Simulation summary

We ran r2SCAN+SOC on tetragonal Ga₃ZnAu₂ in P4₂/mcm, #132 (remark: doubtful) and found that its total energy with respect to the Pn-3m-ordered phase is 9.107 meV per atom.